Calculated properties

Within PET-MAD-S 1.6 (machine-learned potential), B2 C2 Hf1 Sr1 (space group P-3m1) is found to have an arithmetic mean of the Voigt and Reuss shear moduli of 170.0 GPa, a Young's modulus E in the Hill approximation of 395.6 GPa, a c11 of 482.8 GPa, a c12 of 44.33 GPa, a c13 of 105.4 GPa and a c33 of 305.6 GPa.